## φ-AgIn2 (I4/mcm)
DFT (PBEsol) results
density of states within about 0.4 eV of the Fermi level: 0.389 states/eV per atom

## monoclinic Ag3SbTe4 (C2/m)
SCAN+rVV10 results
density of states within about 0.4 eV of the Fermi level: 0.423 states/eV per atom

## cubic Y6In2CO (Fm-3m), S incorporated on the O sublattice (S_O), sublattice concentration 1/4
HSE06 hybrid DFT results
density of states within about 0.4 eV of the Fermi level: 0.366 states/eV per atom

## trigonal NbW2SnS8 (P3m1), In incorporated on the W sublattice (In_W) (site 2 of 2), sublattice concentration 1/6
r2SCAN meta-GGA results
density of states within about 0.4 eV of the Fermi level: 0.339 states/eV per atom

## rhombohedral HfW2Fe9 (R-3m), neutral Fe-site vacancy (V_Fe) (6-fold site), 36-atom simulation cell
DFT (PBEsol) results
density of states within about 0.4 eV of the Fermi level: 1.248 states/eV per atom
spin polarisation near the Fermi level: -3.53 %
net spin moment of the cell: 26.82 μB
largest spin moment on one atom: 1.824 μB

## γ-Nb4N3, Fe incorporated on the Nb sublattice (Fe_Nb) (5-fold site), sublattice concentration 1/20
r2SCAN meta-GGA results
density of states within about 0.4 eV of the Fermi level: 0.388 states/eV per atom
spin polarisation near the Fermi level: -0.99 %
net spin moment of the cell: 3.436 μB
largest spin moment on one atom: 3.191 μB

## orthorhombic V2NbMoTe8 (Pmm2), Sn incorporated on the vanadium sublattice (Sn_V) (site 1 of 2), sublattice concentration 1/4
r2SCAN meta-GGA results
density of states within about 0.4 eV of the Fermi level: 0.481 states/eV per atom
spin polarisation near the Fermi level: 6.05 %
largest spin moment on one atom: 1.589 μB

## hexagonal Ti4GaAlN2 (P-6m2)
DFT-LDA results
density of states within about 0.4 eV of the Fermi level: 0.441 states/eV per atom

## NbAuAl (P-6m2), neutral Au-on-Nb antisite, 36-atom cell
DFT (PBEsol) results
density of states within about 0.4 eV of the Fermi level: 0.599 states/eV per atom

## tetragonal Ni9Ge2As (P4/mmm)
HSE06 hybrid DFT results
remark: doubtful: the average over energy may be far from the value at the Fermi level itself, and can even change the other way
density of states within about 0.4 eV of the Fermi level: 0.323 states/eV per atom

## δ′-Ti2N, Mo incorporated on the Ti sublattice (Mo_Ti), sublattice concentration 1/20
HSE06 hybrid DFT results
density of states within about 0.4 eV of the Fermi level: 0.330 states/eV per atom

## tetragonal Hf2Si (I4/mcm)
mBEEF results
density of states within about 0.4 eV of the Fermi level: 0.434 states/eV per atom

## cubic W (Im-3m), Ta substitutional (Ta_W), sublattice concentration 1/32
WC results
density of states within about 0.4 eV of the Fermi level: 0.511 states/eV per atom

## Pt2Al3 (P-3m1), In substituting for Pt, 5.56% In
DFT (PBEsol) results
density of states within about 0.4 eV of the Fermi level: 0.169 states/eV per atom

## monoclinic Ir4Rh (C2/m)
r2SCAN meta-GGA results
density of states within about 0.4 eV of the Fermi level: 0.967 states/eV per atom

## rhombohedral Sc2AsS (R-3m), La incorporated on the Sc sublattice (La_Sc), sublattice concentration 1/14
optB88-vdW results
density of states within about 0.4 eV of the Fermi level: 0.418 states/eV per atom

## tetragonal NbSiSe (P4/nmm), Zn incorporated on the Si sublattice (Zn_Si), sublattice concentration 1/8
DFT-LDA results
density of states within about 0.4 eV of the Fermi level: 0.453 states/eV per atom

## Ta2VCr (P4/mmm)
HISS results
density of states within about 0.4 eV of the Fermi level: 0.876 states/eV per atom

## Co5Si3 (P63/mcm), neutral Co vacancy (8-fold site), 32-atom cell
r2SCAN meta-GGA results
density of states within about 0.4 eV of the Fermi level: 0.519 states/eV per atom
spin polarisation near the Fermi level: -39.58 %
net spin moment of the cell: 18.54 μB
largest spin moment on one atom: 1.288 μB

## CuTi2Sb3 (P-4m2), As substituting for Sb (5-fold site), 1 in 12
DFT-LDA results
density of states within about 0.4 eV of the Fermi level: 0.698 states/eV per atom

## 1T-TiSe2
LDA (VWN) results
density of states within about 0.4 eV of the Fermi level: 0.397 states/eV per atom

## Ca2N (R-3m), neutral O interstitial, 36-atom cell
DFT-LDA results
density of states within about 0.4 eV of the Fermi level: 0.287 states/eV per atom

## hexagonal BaSr (P6_3/mmc)
r2SCAN+D3(BJ)-ATM results
density of states within about 0.4 eV of the Fermi level: 1.457 states/eV per atom

## Pt2AuCu (P63/mmc)
HISS results
density of states within about 0.4 eV of the Fermi level: 0.327 states/eV per atom

## tetragonal ZrIn2Ga (P4/mmm)
DFT-LDA results
density of states within about 0.4 eV of the Fermi level: 0.436 states/eV per atom

## tetragonal TiNb7 (I4/mmm), Zr incorporated on the Nb sublattice (Zr_Nb) (site 1 of 3), sublattice concentration 1/28
r2SCAN meta-GGA results
density of states within about 0.4 eV of the Fermi level: 1.473 states/eV per atom

## trigonal Mg2Ti4CN (P-3m1), B incorporated on the C sublattice (B_C), sublattice concentration 1/4
DFT (PBEsol) results
density of states within about 0.4 eV of the Fermi level: 0.738 states/eV per atom

## HfZrSe2Te2 (Pm), neutral Te vacancy (site 1 of 4), 24-atom cell
r2SCAN+D3(BJ) results
density of states within about 0.4 eV of the Fermi level: 0.344 states/eV per atom

## rhombohedral VMo7 (R-3m), Hf incorporated on the vanadium sublattice (Hf_V), sublattice concentration 1/4
HISS results
density of states within about 0.4 eV of the Fermi level: 0.379 states/eV per atom

## tetragonal La2SbSe (P4/mmm), neutral La-site vacancy (V_La) (next to 4 Sb and 2 Se), 32-atom simulation cell
DFT (PBEsol) results
remark: doubtful
density of states within about 0.4 eV of the Fermi level: 0.382 states/eV per atom

## hexagonal Ti2Pt3Pd3 (P6_3/mmc), neutral Pd on the Ti site (Pd_Ti) (site 1 of 2), 48-atom simulation cell
r2SCAN+SOC results
density of states within about 0.4 eV of the Fermi level: 0.487 states/eV per atom

## Cd2Sn4SeS5 (Amm2)
rev-vdW-DF2 results
density of states within about 0.4 eV of the Fermi level: 0.093 states/eV per atom
energy of mixing from CdSn2S3 and CdSn2Se3 in the I4/mmm structure: 6.965 meV/atom